First-principles data

We ran r2SCAN meta-GGA on RhYP in P-62m and found that its calculated density is 7.21 g/cm^3, its formation energy with respect to competing phases is 66 meV atom⁻¹ and its D(EF) is 0.64 per eV per atom.
We ran r2SCAN+rVV10 on CdYLiTe3 in R3m and found that its calculated density is 5.35 g/cm^3 and its atomization energy per atom is 3.63 eV/atom.
When scheelite-type RbIO4 is calculated with r2SCAN meta-GGA, the calculated density is 4.02 g/cm^3, the formation energy with respect to competing phases is 93 meV atom⁻¹ and the atomization energy per atom is 2.98 eV/atom. Experiment gives it a density of 3.918 g/cm³ (289 K).
When PdFe6LiN2 in Cmme is calculated with r2SCAN meta-GGA, the calculated density is 7.12 g/cm^3, the formation energy with respect to competing phases is 39 meV atom⁻¹, the atomization energy per atom is 4.49 eV/atom and the D(EF) is 0.36 per eV per atom.
We ran r2SCAN meta-GGA on Co4TaP2 in P42/mnm and found that its calculated density is 9.90 g/cm^3, its formation energy with respect to competing phases is 90 meV atom⁻¹, its atomization energy per atom is 5.25 eV/atom and its D(EF) is 0.61 per eV per atom.
When Rb2UPoO6 in Fm-3m is calculated with r2SCAN meta-GGA, the calculated density is 7.27 g/cm^3, the formation energy with respect to competing phases is 3 meV atom⁻¹ and the atomization energy per atom is 4.93 eV/atom.
When Ru2ZrP2 in I4/mmm is calculated with r2SCAN meta-GGA, the calculated density is 8.08 g/cm^3, the atomization energy per atom is 5.94 eV/atom and the D(EF) is 0.336 per eV per atom.
When half-Heusler ZnNiSb is calculated with DFT (PBE), the calculated density is 7.73 g/cm^3, the formation energy with respect to competing phases is -19 meV atom⁻¹, the atomization energy per atom is 3.08 eV/atom and the D(EF) is 0.40 per eV per atom.
When RhTeI in C2/m is calculated with r2SCAN+D3, the calculated density is 7.10 g/cm^3 and the formation energy with respect to competing phases is -8 meV atom⁻¹.
When TlF in Fm-3m is calculated with r2SCAN meta-GGA, the calculated density is 8.60 g/cm^3 and the atomization energy per atom is 3.30 eV/atom. In experiments on TlF (Pbcm), the density is 8.23 g/cm³ (277 K) and the cohesive energy is 582 kJ/mol, or 3.02 eV per atom (heats of formation).
When RbAgF5 in P21 is calculated with r2SCAN meta-GGA, the calculated density is 4.23 g/cm^3, the formation energy with respect to competing phases is 27 meV atom⁻¹ and the atomization energy per atom is 2.80 eV/atom.
When SrTlCs2Br5 in P-1 is calculated with r2SCAN meta-GGA, the calculated density is 3.71 g/cm^3, the formation energy with respect to competing phases is 55 meV atom⁻¹ and the atomization energy per atom is 3.21 eV/atom.
We ran r2SCAN meta-GGA on Mn3Mg2CuO8 in Cm and found that its calculated density is 4.67 g/cm^3.
We ran r2SCAN meta-GGA on GaScRb2F6 in Fm-3m and found that its calculated density is 3.69 g/cm^3, its formation energy with respect to competing phases is 117 meV atom⁻¹ and its atomization energy per atom is 4.60 eV/atom.
When PbK2O3 in Cmc21 is calculated with DFT (PBE), the calculated density is 4.74 g/cm^3, the formation energy with respect to competing phases is -39 meV atom⁻¹ and the atomization energy per atom is 3.57 eV/atom.
We ran r2SCAN meta-GGA on SbSI in P212121 and found that its calculated density is 4.08 g/cm^3 and its atomization energy per atom is 2.56 eV/atom. In the lab, SbSI (phase not stated) shows a density of 5250 kg/m³ (273 K).
When Ca2ScInSe5 in P-3m1 is calculated with r2SCAN meta-GGA, the calculated density is 4.29 g/cm^3, the formation energy with respect to competing phases is 50 meV atom⁻¹ and the atomization energy per atom is 4.30 eV/atom.
When OsB3 in P-6m2 is calculated with r2SCAN meta-GGA, the calculated density is 11.11 g/cm^3, the formation energy with respect to competing phases is 103 meV atom⁻¹, the atomization energy per atom is 6.74 eV/atom and the D(EF) is 0.41 per eV per atom.
We ran r2SCAN+rVV10 on ZrTe2Cl5 in P-1 and found that its calculated density is 3.64 g/cm^3 and its atomization energy per atom is 3.66 eV/atom.
We ran r2SCAN meta-GGA on CuCrO2 in P63/mmc and found that its calculated density is 5.66 g/cm^3, its formation energy with respect to competing phases is -50 meV atom⁻¹ and its atomization energy per atom is 5.03 eV/atom.
When Rh2Ni3YSi3 in Cmcm is calculated with r2SCAN meta-GGA, the calculated density is 7.15 g/cm^3, the formation energy with respect to competing phases is 45 meV atom⁻¹, the atomization energy per atom is 5.59 eV/atom and the D(EF) is 0.42 per eV per atom.
We ran r2SCAN meta-GGA on Sr2Fe(CN)2 in I4/mmm and found that its calculated density is 3.96 g/cm^3, its formation energy with respect to competing phases is 112 meV atom⁻¹, its atomization energy per atom is 5.22 eV/atom and its D(EF) is 0.11 per eV per atom.
We ran r2SCAN meta-GGA on InCuNiMg in F-43m and found that its calculated density is 7.27 g/cm^3, its atomization energy per atom is 3.30 eV/atom and its D(EF) is 0.36 per eV per atom.
We ran DFT (PBE) on Sn3Ag4Se5 in R3m and found that its calculated density is 6.47 g/cm^3, its formation energy with respect to competing phases is 47 meV atom⁻¹ and its atomization energy per atom is 2.95 eV/atom.